## CF adsorbed on bare Si(100), with buckled dimers (p(2×2)), coverage 0.85 per nm², reacted: split into C (on Si) and F (on Si), 1 C-F bond opened
r²SCAN+rVV10 results
remark: this method missed its lab check; other products may be lower
adsorption energy of the reacted state relative to the gas-phase molecule (negative if exothermic): -5.87 eV

## clean (110)-oriented NiAl surface, surface Al atom (bonded to 6 Ni and 4 Al, and to Cl of the adsorbate; level with the adsorbate-free surface's top heavy atom; one of 2 alike) beside reacted SiH3Cl (split into SiH3 (on Ni) and Cl (on Al and Ni)), surface coverage 1.08 nm⁻²
RPBE ΔSCF on r²SCAN+rVV10 geometries results
remark: its lab check passed, but had no case like this; its calibration, in a metal, may not carry over; other products may be lower
aluminum 2p3/2 electron binding energy below the Fermi level after calibration against a single experimental peak: 72.78 eV

## amorphous HfO2 with 6.7 OH per 100 Å² of surface, MoCl5 adsorbed on a full inhibitor layer of ethanol (bound by EtOH + OH* → C2H5O* + H2O; 5.9 per nm²), less one molecule per cell,, surface cell area 1.19 nm²
r²SCAN+rVV10 results
remark: its electronic state is in doubt; one patch of a glass that a learned potential made; the adsorbed precursor has a lower state, perhaps behind a barrier
shortest adsorbate–surface Cl–Hf distance (Cl of the adsorbate, Hf of the surface): 3.84 Å
h(Mo) of the precursor above the uppermost heavy atom of the unperturbed layer: -0.2 Å
Q_Bader(adsorbate): -0.21 e

## amorphous InGaZnO4 quenched at 270 K/ps, Ga atom (bonded to 5 O; 3.77 Å from the defect) at an O vacancy holding two H (charge 0; as two H on metals; the missing O was bonded to 3 Zn; nearest metals Zn at 1.6 Å, Zn at 2.1 Å, Zn at 2.3 Å, Zn at 3.1 Å and In at 3.7 Å)
LAK on r²SCAN geometries results
remark: such values missed their lab check; a learned potential made the glass; the sign means little, as η is near 1
nuclear quadrupole coupling constant C_Q of ⁷¹Ga: 17.0 MHz

## alpha-quartz O2Si in #154, substitutional Ga impurity at the Si site neighboring a substitutional N impurity at the O site, charge 0, spin 1, about C1 symmetry, nucleus: O with 2 Si at 1.59 to 1.63 Å, 2.7 Å from the atom with the most spin
r²SCAN on HSE06 geometries results
quadrupolar coupling constant χ of oxygen-17: -4.81 MHz
Voronoi atomic spin population ρ: 0.018 electrons

## reaction Ru(cyclo[C(CH2CH3)CCHCHCH])(dmpd)* → Ru(dmpd)* + cyclo[C(CH2CH3)CCHCHCH]* on Ru(10-15), dmpd: 2,4-dimethylpentadienyl
harmonic transition-state theory on RPBE//rev-vdW-DF2 results
log10 of the forward rate coefficient in s⁻¹ at 200 °C: 8.3
log10 of the forward rate coefficient in s⁻¹ at 300 °C: 9.2
log10 of the forward rate coefficient in s⁻¹ at 400 °C: 9.9
base-10 logarithm of the per-site reverse rate constant in s⁻¹ at 300 °C and unit coverages: 5.9

## a-In2O3, In atom (bonded to 6 O at 2.19 to 2.26 Å), quenched sample no. 3, free of defects
r²SCAN with semicore states results
remark: such values missed their lab check, which had only other elements; a learned potential made the glass
¹¹⁵In quadrupolar coupling constant C_Q: -88 MHz

## hydrogen interstitial close to the amorphous Al2O3/amorphous In3GaZn2O8 interface, host a-In3GaZn2O8, depth from interface 1: 0.5 Å, bonded neighbors: 1 O at q = +1, 1 In and 1 Zn at q = -1
HISS results
remark: one site in one model; one charge is only metastable; the glass itself may hold the carrier; its depth differs with its charge; the same calculation in HSE06 missed its lab check
defect level (+1/-1) above E_V of a-In3GaZn2O8: 3.74 eV